First-principles data

A substitutional Ir impurity at the Mg site (4-fold site) in orthorhombic Mg$_2$SiO$_4$ in Cmc2$_1$, No. 36 (1 in every 12 substituted) was studied in N12 (remark: doubtful: it includes the strain energy of another functional's geometry), where its substitution energy E$_{sub}$ equals 7.47 eV.

Within r²SCAN, a substitutional Zn impurity at the W site in orthorhombic WP$_2$ (1 in every 12 substituted) is found to have a substitution energy E$_{sub}$ of 2.84 eV.

Within GGA-PBEsol, a substitutional Ta impurity at the Sc site (8-fold site) in rhombohedral Ga$_2$ZnAgSc$_4$ in R$\bar{3}$m, No. 166 (1 in every 16 substituted) is found to have a substitution energy E$_{sub}$ of 1.61 eV.

A substitutional Si impurity at the Mo site in rhombohedral MoS$_2$ (1 in every 12 substituted) was studied in rVV10, where its substitution energy E$_{sub}$ equals 4.04 eV.

Within HSE, a substitutional Lu impurity at the Sc site in hexagonal Ti$_3$Sc in P6$_3$/mmc, No. 194 (1 in every 6 substituted) is found to have a substitution energy E$_{sub}$ of 0.43 eV.

A substitutional O impurity at the N site (next to 2 Ti and 4 Zr) in monoclinic TiZr$_4$HfN$_6$ in Pm, No. 6 (1 in every 12 substituted) was studied in HSE, where its substitution energy E$_{sub}$ equals -1.52 eV.

Li substituting for Na (next to 4 F and 2 H) in Na4HF3 in Pm-3m (1 in 16) was studied in WC (remark: doubtful: it includes the strain energy of another functional's geometry), where its substitution energy E$_{sub}$ equals -0.18 eV.

Within BEEF-vdW, In substituting for Sn in SnGe11 in R3 (1 in 4) (remark: doubtful: it includes the strain energy of another functional's geometry) is found to have a substitution energy E$_{sub}$ of 0.41 eV.

A substitutional Au impurity at the Mg site (13-fold site) in tetragonal Ag$_2$RhMg$_3$ in P4/mmm, No. 123 (1 in every 12 substituted) was studied in PET-OMat-S (machine-learned potential), where its substitution energy E$_{sub}$ equals 0.68 eV.

Within r²SCAN, a substitutional S impurity at the N site in tetragonal H$_6$AsNO$_4$ in I$\bar{4}$2d, No. 122 (1 in every 4 substituted) (remark: doubtful: the cell's symmetry or starting geometry may have kept it from a lower structure) is found to have a substitution energy E$_{sub}$ of 4.24 eV.

Within MACE-MPA-0 (machine-learned potential), a substitutional Br impurity at the Te site in hexagonal In$_3$Y$_{10}$Te$_3$ in P$\bar{6}$2m, No. 189 (1 in every 6 substituted) is found to have a substitution energy E$_{sub}$ of 1.12 eV.

Within r2SCAN+SOC, a substitutional Bi impurity at the Si site (next to 6 Ni, 1 Ru and 6 Si) in rhombohedral Ni$_3$RuSi$_4$ in R3, No. 146 (1 in every 16 substituted) (remark: doubtful: it includes the strain energy of another functional's geometry) is found to have a substitution energy E$_{sub}$ of 3.86 eV.

A substitutional Hf impurity at the Ga site in Ga$_2$ZnO$_4$ spinel (1 in every 8 substituted) was studied in r2SCAN+D3(BJ), where its substitution energy E$_{sub}$ equals -1.66 eV.

Within r²SCAN, Re substituting for W (next to 3 Mo, 4 Ta and 7 W) in Ta2W4Mo in R-3m (1 in 16) is found to have a substitution energy E$_{sub}$ of -0.49 eV.

Within GGA-PBEsol, a substitutional O impurity at the N site in cubic Ti$_4$C$_3$N in Pm$\bar{3}$m, No. 221 (1 in every 4 substituted) (remark: doubtful) is found to have a substitution energy E$_{sub}$ of -1.95 eV.

Within r2SCAN+SOC, a substitutional Ta impurity at the Nb site in tetragonal NbHf$_2$Sb in P4/mmm, No. 123 (1 in every 8 substituted) is found to have a substitution energy E$_{sub}$ of 0.24 eV.

Within GGA-PBEsol, Sb substituting for Hf in SrHfO3 in R-3c (1 in 6) is found to have a substitution energy E$_{sub}$ of 7.50 eV.

Within r²SCAN, a substitutional In impurity at the Co site in cubic AlCoMn$_2$ in F$\bar{4}$3m, No. 216 (1 in every 8 substituted) (remark: doubtful) is found to have a substitution energy E$_{sub}$ of 0.95 eV.

A substitutional Nb impurity at the vanadium site (10-fold site) in orthorhombic NiV in Pnma, No. 62 (1 in every 16 substituted) was studied in GGA-PBEsol, where its substitution energy E$_{sub}$ equals 0.10 eV.

A substitutional As impurity at the S site in triclinic MoSCl$_3$ in P$\bar{1}$, No. 2 (1 in every 8 substituted) was studied in N12 (remark: doubtful: it includes the strain energy of another functional's geometry), where its substitution energy E$_{sub}$ equals 0.13 eV.

Within N12, a substitutional Mg impurity at the Ca site (16-fold site) in monoclinic Ga$_9$Pt$_2$Ca$_3$ in C2/m, No. 12 (1 in every 6 substituted) (remark: doubtful: it includes the strain energy of another functional's geometry) is found to have a substitution energy E$_{sub}$ of 1.67 eV.

Within GGA-PBEsol, a substitutional Mn impurity at the Ti site (next to 8 Ga and 4 Ti) in orthorhombic Ga$_5$Ti$_3$ in Pmmm, No. 47 (1 in every 12 substituted) is found to have a substitution energy E$_{sub}$ of 1.12 eV.

Ga substituting for Sn in Zr5SnGe2 in Fmmm (1 in 4) was studied in GGA-PBEsol, where its substitution energy E$_{sub}$ equals 0.48 eV.

A substitutional In impurity at the Ge site in stannite ZnCu$_2$GeTe$_4$ (1 in every 4 substituted) was studied in HSE (remark: doubtful: it includes the strain energy of another functional's geometry), where its substitution energy E$_{sub}$ equals -0.52 eV.

A substitutional Ca impurity at the Sr site in orthorhombic GaPd$_3$Sr$_2$Ge$_4$ in C222, No. 21 (1 in every 6 substituted) was studied in r²SCAN (remark: doubtful: it includes the strain energy of another functional's geometry), where its substitution energy E$_{sub}$ equals 0.14 eV.

A substitutional Bi impurity at the Sb site in orthorhombic Rh$_5$Sr$_2$Sb$_4$ in Fmmm, No. 69 (1 in every 12 substituted) was studied in HSE (remark: doubtful: it includes the strain energy of another functional's geometry), where its substitution energy E$_{sub}$ equals 0.84 eV.

A substitutional vanadium impurity at the Nb site (16-fold site) in rhombohedral NbBe$_3$ in R$\bar{3}$m, No. 166 (1 in every 12 substituted) was studied in AM05 (remark: doubtful: it includes the strain energy of another functional's geometry), where its substitution energy E$_{sub}$ equals 0.10 eV.

Within r2SCAN+SOC, Hf substituting for Ca in CaSi2 in I41/amd (1 in 10) (remark: doubtful: it includes the strain energy of another functional's geometry) is found to have a substitution energy E$_{sub}$ of 1.17 eV.

Within DFT-LDA, a substitutional Br impurity at the S site (site 1 of 2) in trigonal ZrHf$_3$S$_2$Se$_6$ in P3m1, No. 156 (1 in every 8 substituted) (remark: doubtful: it includes the strain energy of another functional's geometry) is found to have a substitution energy E$_{sub}$ of 0.06 eV.

Within HSE, a substitutional Sn impurity at the Cd site in chalcopyrite CdGeAs$_2$ (1 in every 8 substituted) (remark: doubtful: it includes the strain energy of another functional's geometry) is found to have a substitution energy E$_{sub}$ of 1.80 eV.

Within SevenNet-0 (machine-learned potential), a substitutional Zr impurity at the Sc site in cubic Ni$_4$PdSc in F$\bar{4}$3m, No. 216 (1 in every 4 substituted) is found to have a substitution energy E$_{sub}$ of -0.29 eV.

A substitutional C impurity at the S site (site 1 of 3) in orthorhombic HgCu$_2$SiS$_4$ in Pmn2$_1$, No. 31 (1 in every 16 substituted) was studied in MS-PBEl (remark: doubtful: it includes the strain energy of another functional's geometry), where its substitution energy E$_{sub}$ equals 3.32 eV.